r²SCAN gives F migration in bulk Ru (remark: this method missed its lab check) a migration barrier of the interstitial F of 0.55 eV.